Calculated properties

Formula & Symmetry & Method & Bulk modulus [GPa] \\
\hline
Al$_{3}$W$_{3}$Nb$_{2}$TaTi$_{3}$ & Imm2, No. 44 & SevenNet-0 (machine-learned potential) & 155 \\
Sr$_{5}$Se$_{3}$STe & Cm, No. 8 & PET-MAD-S 1.6 (machine-learned potential) & 43 \\
ZrRhPdPt & Pmmm & PET-OMat-S (machine-learned potential) & 195 \\
AlScYZn & F$\bar{4}$3m, No. 216 & DFT-LDA & 79 \\
AlBAsSb & Pmm2 & DFT (PBEsol) & 81 \\
SrCsH$_{2}$F & P4/mmm, No. 123 & PET-MAD-S 1.6+D3(BJ) (machine-learned potential) & 27 \\
Sc4PAsBiSb & P2/m & HSE06 hybrid DFT & 82 \\
Pt$_{4}$Mg$_{3}$YSb$_{4}$ & P$\bar{4}$3m, No. 215 & PET-OMAD-S (machine-learned potential) & 97 \\